DFT results

Os₇Ru₂As₆ (space group R3) by DFT-LDA (remark: doubtful: it includes the strain energy of another functional's geometry) => energy of mixing from Ru3As2 and Os3As2 in the P-3m1 structure 1.130 meV/atom